Computed values

compound	system	theory	remark	result
amorphous 2:1:3 indium-gallium-zinc oxide	O atom (bonded to 2 In and 2 Zn; 3.27 Å from the defect) at an O vacancy holding two H (charge +2; as one H on metal and a hydroxyl; the missing O was bonded to 1 Ga and 3 Zn; nearest metals Zn at 1.9 Å, Zn at 2.0 Å, Zn at 2.3 Å, Ga at 3.1 Å and Zn at 3.4 Å)	HSE06 on r2SCAN geometries	such values missed their lab check; a learned potential made the glass	¹⁷O C_Q 1.55 MHz
amorphous In-Zn-O with In:Zn = 1:3	O atom (bonded to 1 In and 3 Zn; 3.04 Å from the defect) at an O vacancy holding one H (charge -1; as H on metal; the missing O was bonded to 2 In and 1 Zn; nearest metals Zn at 1.9 Å, In at 2.1 Å, In at 2.2 Å, Zn at 2.6 Å and Zn at 2.9 Å)	LAK on r2SCAN geometries	such values missed their lab check; a learned potential made the glass; it may ionize in a larger cell; metals trap two of the electrons, and in HSE06 such forms are almost never as stable as charge +1	¹⁷O C_Q -2.11 MHz
amorphous In-Ga-O with In:Ga = 1:2	O atom (bonded to 4 In; to 3 In without the defect; 3.57 Å from the defect) at interstitial H (charge -1; as a hydroxyl; nearest metals Ga at 2.3 Å, In at 2.5 Å, In at 2.5 Å, In at 2.8 Å and Ga at 3.1 Å)	HSE06 on r2SCAN geometries	such values missed their lab check; a learned potential made the glass; metals trap two of the electrons, and in HSE06 such forms are almost never as stable as charge +1; includes a lasting rearrangement of the glass	¹⁷O C_Q 2.16 MHz
amorphous In-Zn-O with In:Zn = 1:2	O atom (bonded to 1 In and 3 Zn; 3.68 Å from the defect) at an O vacancy holding two H (charge 0; as two H on metals; the missing O was bonded to 1 In and 3 Zn; nearest metals Zn at 1.9 Å, Zn at 2.0 Å, In at 2.1 Å, Zn at 2.7 Å and Zn at 2.9 Å)	LAK on r2SCAN geometries	such values missed their lab check; a learned potential made the glass; the sign means little, as η is near 1	¹⁷O C_Q -2.62 MHz
amorphous In-Zn-O with In:Zn = 2:1	O atom (bonded to 2 In and 2 Zn at 1.89 to 2.28 Å), defect-free quenched configuration #3	HSE06 on r2SCAN geometries	such values missed their lab check; a learned potential made the glass	¹⁷O C_Q -3.49 MHz
amorphous Ga-Zn oxide (Ga:Zn = 2:1)	O atom (bonded to 2 Ga and 2 Zn; to 2 Ga and 1 Zn without the defect; 3.26 Å from the defect) at interstitial H (charge +1; as a hydroxyl; nearest metals Ga at 2.3 Å, Zn at 2.6 Å, Zn at 2.6 Å, Ga at 3.0 Å and Zn at 3.3 Å)	DFT-r2SCAN	such values missed their lab check; a learned potential made the glass	¹⁷O C_Q -3.05 MHz; asymmetry parameter of the nuclear quadrupole interaction 0.46
amorphous Ga-Zn-O with Ga:Zn = 1:2	O atom (bonded to 2 Ga and 1 Zn; 3.01 Å from the defect) at interstitial H (charge -1; as H on metal; nearest metals Zn at 1.6 Å, Zn at 1.8 Å, Ga at 3.2 Å, Ga at 3.4 Å and Zn at 3.5 Å)	LAK on r2SCAN geometries	such values missed their lab check; a learned potential made the glass; usually not the lowest form at this charge; includes a lasting rearrangement of the glass	¹⁷O C_Q 4.58 MHz
amorphous 1:4:1 indium-gallium-zinc oxide	O atom (bonded to 3 Ga at 1.84 to 1.91 Å) (the highest in coupling of 3 such), defect-free quenched configuration #4	DFT-r2SCAN	such values missed their lab check; a learned potential made the glass	¹⁷O C_Q 6.41 MHz; asymmetry parameter of the nuclear quadrupole interaction 0.11
amorphous Ga-Zn oxide (Ga:Zn = 5:1)	O atom (bonded to 2 Ga and 1 Zn; 3.85 Å from the defect) at two interstitial H from a split H2 (charge 0; as one H on metal and a hydroxyl; the metals nearest to either H are Ga at 1.6 Å, Ga at 2.4 Å, Ga at 2.5 Å, Zn at 2.8 Å and Ga at 3.0 Å)	LAK on r2SCAN geometries	such values missed their lab check; a learned potential made the glass	¹⁷O C_Q 5.17 MHz
amorphous 5:1:6 indium-gallium-zinc oxide	O atom (of a hydroxyl; neighbours In at 2.19 Å (which has 5 O), In at 2.19 Å (6 O), In at 2.25 Å (5 O); H at 0.969 Å; 0.97 Å from the defect) at interstitial H (charge +1; as a hydroxyl; nearest metals In at 2.5 Å, In at 2.6 Å, In at 2.7 Å, Ga at 2.7 Å and Zn at 3.0 Å)	DFT-r2SCAN	such values missed their lab check; a learned potential made the glass	¹⁷O C_Q -5.80 MHz; asymmetry parameter of the nuclear quadrupole interaction 0.44
amorphous In-Ga-O with In:Ga = 1:5	O atom (bonded to 1 In and 3 Ga; 3.63 Å from the defect) at interstitial H (charge -1; as a hydroxyl; nearest metals Ga at 2.3 Å, Ga at 2.6 Å, In at 2.7 Å, Ga at 2.8 Å and Ga at 3.1 Å)	DFT-r2SCAN	such values missed their lab check; a learned potential made the glass; metals trap two of the electrons, and in HSE06 such forms are almost never as stable as charge +1	¹⁷O C_Q 3.14 MHz; asymmetry parameter of the nuclear quadrupole interaction 0.19
low-density amorphous InGaZnO4 (5.24 g/cm³)	O atom (bonded to 1 In and 2 Ga; 2.55 Å from the defect) at an O vacancy with one H 2.1 Å away (charge -1; as H on metal; the missing O was bonded to 2 Ga and 1 Zn; the metals nearest to the vacant site are Ga at 1.4 Å, Ga at 1.4 Å, Zn at 1.9 Å, Ga at 3.8 Å and In at 3.8 Å)	DFT-r2SCAN	such values missed their lab check; a learned potential made the glass; metals trap two of the electrons, and in HSE06 such forms are almost never as stable as charge +1	¹⁷O C_Q 5.13 MHz; asymmetry parameter of the nuclear quadrupole interaction 0.36